Simulation summary

With r2SCAN, we obtain for the (100) surface of HfGeO4 (P-421m) (11.6 Å film) a surface energy γ of 1.16 J/m2.